PBEsol0 gives SrBaCs2AsSb in Pmm2, no. 25 (remark: doubtful: it includes the strain energy of another functional's geometry) an enthalpy of mixing ΔH_mix from the P4mm end members Cs2Sr2AsSb and Cs2Ba2AsSb of 9.009 meV atom⁻¹.